DFT results

* gas-phase reaction Ca(dmap)2 + H2O → Ca(OH)(dmap) + Hdmap, dmap: 1-dimethylamino-2-propoxo: transition-state theory on PBE0-D3(BJ) (remark: not checked against measurements; the saddle lies below the separated products; the reactants first form a complex; the barrier from the reactants' complex may be much higher) log10 of the pseudo-first-order rate constant in s⁻¹ at 100 Pa of co-reactant and 200 °C 3.6, log10 of the pseudo-first-order rate constant in s⁻¹ at 100 Pa of co-reactant and 300 °C 4.5, log10 of the pseudo-first-order rate constant in s⁻¹ at 100 Pa of co-reactant and 400 °C 5.2
* hydroxylated anatase TiO₂(001) with a terminal OH coverage of 4.7 per nm², in which 0.8 OH per nm² have been replaced by Cl, reaction OH(surface) + 1/2 Cl2(g) → Cl(surface) + 1/2 O2(g) + 1/2 H2(g), surface area of 1.28 nm² per cell: RPBE//r²SCAN+rVV10 (remark: not checked against measurements; a rebuilt layer, which a real surface needn't reach) mean reaction energy between zero coverage and this coverage 1.30 eV
* the reaction CH3N(C)CHCN(C)CH3* → CH3N(C)CHC* + CH3NC* on Co(0001): rev-vdW-DF2 TS N···C distance (bond cleavage) 1.89 Å, transition-state imaginary-mode wavenumber with immobile slab atoms, sign dropped 354 cm-1, total net Bader charge of the adsorbed species in the TS geometry -1.21 e, ZPE correction to the forward barrier -0.09 eV
* a-InGaZnO (In:Ga:Zn = 2:2:1), Ga atom (bonded to 4 O at 1.83 to 1.88 Å) (the higher in coupling of 2 such), defect-free, melt-quenched sample 1: DFT-r2SCAN (remark: such values missed their lab check; a learned potential made the glass) ⁷¹Ga C_Q -11.8 MHz, η_Q 0.77
* F-covered amorphous HfO₂ (6.7 F atoms/nm²), ligand transfer F* + Hhfac → hfac* + HF, which hands hfac to a top Hf atom (originally bonded to 5 F and 1 O), surface area of 1.19 nm² per cell: rev-vdW-DF2//r²SCAN+rVV10 (remark: r2SCAN+rVV10 missed its lab check on barriers; a higher saddle may lie on the way; a lower path may exist; one patch of a glass that a learned potential made; the barrier may be largely the molecule's release from another site; the surface is metastable, as it has a lower form) E(TS) − E(adsorbed state) 0.98 eV, ΔE_TS (relative to the separated reactants) -0.08 eV, E_a,rev (from the adsorbed products) 0.07 eV, overall barrier including desorption (largest rise from any state to a later one) 0.98 eV
* near-interfacial V_O in an amorphous Al₂O₃/InGaZn₄O₇ bilayer, both layers amorphous, 5.1 Å into the amorphous Al2O3 from interface 2, total charge +1, reaction: H in the O vacancy → the vacancy + H on a nearby anion: DFT-HSE06 (remark: one path at one site in one model; may include a change elsewhere in the stack; not checked against measurements) forward activation energy 2.48 eV, reverse activation energy 1.07 eV, reaction energy ΔE_r (E_FS − E_IS) 1.41 eV
* 2H-WSe₂, O-on-Se substitution (O_Se), atoms exchanged with reservoirs of the pure elements: r²SCAN+rVV10 with HSE06 band edges (remark: not checked against measurements) E_form (E_F at midgap) -1.60 eV, lowest-formation-energy charge state at midgap 0.00 e
* a-SiO₂ with an OH site density of 4.1 sites/nm², reaction [C2H3O2]* + Ru(PhEt)(Et-chd) → [C2H3O2]Ru(PhEt)* + Et-chd (Ru(PhEt)(Et-chd) = (1-ethyl-1,4-cyclohexadiene)(ethylbenzene)ruthenium) at a full inhibitor layer of acetic acid (bound by AcOH + OH* → C2H3O2* + H2O; 3.4 per nm²), less one molecule per cell,, surface cell area 1.45 nm², p = 10 Pa: transition-state theory on rev-vdW-DF2//r²SCAN+rVV10 (remark: not checked against measurements; crowded by its periodic images; from a constrained structure, not a true saddle; one patch of a glass that a learned potential made; the products lie above the transition state; the slab has a lower form; with estimated vibrations) log10 of the site-normalized net reaction rate in s⁻¹ at 150 °C, with competing channels neglected -24.8, log10 of the site-normalized net reaction rate in s⁻¹ at 250 °C, with competing channels neglected -20.5, log10 of the site-normalized net reaction rate in s⁻¹ at 350 °C, with competing channels neglected -17.5
* the gas-phase dissociative ionization e⁻ + Ni(EtCp)H → NiH + EtCp⁺ + 2 e⁻: r²SCAN-D4//ωB97X-D3(BJ) (remark: not checked against measurements; a ground state's spin is unsure) 0 K thermochemical threshold energy 10.80 eV
* m-ZrO₂, Ce-on-Zr substitution (Ce_Zr): DFT-HSE06 (remark: not checked against measurements) minimum stable charge state -1 e
* Si, B–F defect pair (B_Si–Fᵢ), charge state 0, C1 symmetry, close to Cs: RPBE at r²SCAN's lattice average F–Si bond length (2 bonds of the defect F, 64-site supercell, single k-point) 1.783 Å, average B–Si bond length (2 bonds of the defect B, 64-site supercell, single k-point) 2.043 Å
* the gas-phase oxidative addition Fe(CO)4 + H2 → FeH2(CO)4: ωB97M-V//ωB97X-D3(BJ) κ_Eck at 100 °C for the highest TS along the path on the singlet PES 1, κ_Eck at 200 °C for the highest TS along the path on the singlet PES 1, κ_Eck at 300 °C for the highest TS along the path on the singlet PES 1, κ_Eck at 400 °C for the highest TS along the path on the singlet PES 1
* wurtzite-type AlN with scandium substituted on 4.17% of the cation sites, 0 GPa, one Al₄₆Sc₂N₄₈ quasirandom supercell, spatially uniform +P to −P switching through P6_3/mmc: DFT-PBEsol (remark: not checked against measurements) switching barrier E_b 172.6 meV per formula unit, energy difference between the reversed and initial states at fixed dopant positions 0.0 meV per formula unit
* Ta(NH)Br₃ adsorbed on the nitrogen-terminated (101̄1) face of epsilon-phase TaN: rev-vdW-DF2 (remark: this method missed its lab check; some starts fell apart, so it may be short-lived) energy of formation from Ta(s), HBr(g), NH₃(g) and H₂(g) -7.36 eV
* gaseous CoCl2: PBE0-D3(BJ) magnitude of the electric dipole moment, μ 0.00 D, ε_HOMO -8.91 eV, theoretical HOMO-LUMO gap 5.10 eV, E_ZPE 6.2 kJ/mol, standard entropy S° at 298 K 286 J/(mol K)
* the aqueous cleavage of the Si-N bond of SiH(NH2)2-NHSiH3 (a cluster model of hydrogen-rich nitride or polysilazane) by acid hydrolysis with H3O⁺, 3 further explicit waters, etchant at 1 mol/L, associative path: ωB97M-V/C-PCM//B3LYP-D4 (remark: this method missed its lab check; the change with temperature is unreliable; probably overstates the barrier, as another protonated group would leave first; another path, with a much lower barrier, may be taken instead; ωB97M-V's Si-N barriers are far below those from measured etch rates) log10 k (Eyring, per bond, k in s⁻¹, 80 °C, 1 M etchant) 2.9, log10 k (Eyring, per bond, k in s⁻¹, 160 °C, 1 M etchant) 4.5